At the MS-PBEl level, an As-on-N substitution (AsN) in tetragonal Sr2RhPtN (#123) (1 in 6) shows a density of states within about 0.4 eV of the Fermi level of 0.418 states/eV per atom.